Computed values

With PBEsol, we obtain for an ultrathin sheet of TiPbBr6 an ionisation energy of 6.65 eV.
Calculations on an ultrathin sheet of CaH4ZnO4 (both in-plane lattice constants changed by -1%) with PBE yield an ionisation energy of 4.33 eV.
Calculations on an ultrathin sheet of PtSnS4 with PBEsol yield an ionisation energy of 6.06 eV.
With r2SCAN, we obtain for an ultrathin sheet of ScGe2SbS5 (uniaxially strained by -2% along a shortest lattice vector) (remark: doubtful) an ionisation energy of 6.57 eV.
With PBE, we obtain for an ultrathin sheet of Ga6Te3Se2S (remark: doubtful) an ionisation energy of 5.58 eV.
Calculations on a sheet of Ge4S5Se3 (on the lattice of Sn4S5Se3) with PBEsol (remark: doubtful) yield an ionisation energy of 6.33 eV.
Calculations on an ultrathin sheet of ZnSn3O4 with HSE06@PBE (remark: doubtful) yield an ionisation energy of 6.00 eV.
With HSE06@PBE, we obtain for an ultrathin sheet of Ga2AlIn3Se6 (both in-plane lattice constants changed by +4.8%) (remark: doubtful) an ionisation energy of 6.27 eV.